Computed values

compound; case; theory; remark; infrared intensity (per cell, field normal to the surface) [km/mol]
α-cristobalite SiO2(101) with 4.9 single silanols per nm²; band of the symmetric Ge-O stretch of OH bonded to Ge (one mode per cell) at the reacting site before the step Ge-O-H* + Hf(NMe2)4 → Ge-O-Hf(NMe2)3* + HNMe2 (earlier: GeCl4 binds at O-H and loses Cl as HCl, then H2O replaces the grafted group's Cl with OH, releasing HCl (three times)), 1.6 nm² cell; r2SCAN+rVV10; "not checked against measurements; less sure, as it couples to atoms that were held"; 4.2